DFT results

crystal  method  B-O distance (centre to ligand) [Å]  intrinsic atomic orbital charge on the central B [e]  Bader charge on the central B [e]
gaseous B(OMe)3  PBE0-D3(BJ)  1.363  0.69  2.38